1. ruthenium cluster (5 atoms) on SiO2 (α-cristobalite, (101) surface, 4.9 NH2 per nm²), lowest-energy structure found, unreacted with the surface: rev-vdW-DF2 (remark: the same calculation in r2SCAN+rVV10 missed its lab check; may include a change of the surface itself; the surface is metastable, as it has a lower form) energy per atom relative to the bulk metal 3.08 eV, binding energy per atom against free atoms (positive if bound) 4.08 eV